Calculated properties

1. host-network oxygen near the interface of a-InGaZnO4 covered by a-SiO2 (model 2), 0.5 Å into the amorphous SiO2 from interface 2, total charge +1, reaction: O-H → H on another O, sought towards the channel's middle: HSE06 (remark: one path at one site in one model; the start is hardly a minimum; not checked against measurements) forward barrier 0.00 eV, reaction energy (final less initial state) -0.11 eV